Simulation summary

Task: estimate the PET-OMAD-S (machine-learned potential) result for BaAuAl6 (space group P4/mmm).
Answer: second-order elastic constant C44 40.97 GPa, Poisson's ratio (Voigt–Reuss–Hill average) 0.271, polycrystalline longitudinal elastic wave velocity v_l 4.802 km s⁻¹, S-wave velocity of the polycrystalline material 2.691 km s⁻¹ and Debye temperature Θ_D from the average sound velocity 323.7 K

Task: estimate the PET-OMat-S (machine-learned potential) result for TiMoC (space group P31m, trigonal).
Answer: second-order elastic constant C44 112.9 GPa, Poisson's ratio (Voigt–Reuss–Hill average) 0.302, polycrystalline longitudinal elastic wave velocity v_l 7.417 km s⁻¹, S-wave velocity of the polycrystalline material 3.949 km s⁻¹ and Debye temperature Θ_D from the average sound velocity 564.0 K